- SiHBr3 on the Si-terminated (110) surface of Mo5Si3: RPBE//rev-vdW-DF2 (remark: the same calculation in rev-vdW-DF2 missed its lab check) adsorption energy (negative values indicate binding) 0.35 eV, reaction energy to form it from the gases HBr, SiH4 and H2 -1.70 eV
- diamond cubic Si (Fd-3m), S on Si's site next to Sb on Si's site, net spin 0 μB at charge +1 and 1 μB at charge 0: HSE06 (remark: it has rearranged away from the named sites; depends on the cell's size; from an extrapolated curve; such barriers missed their lab check, and real ones can be far lower) classical activation energy for electron capture at charge +1, from the CC diagram 0.02 eV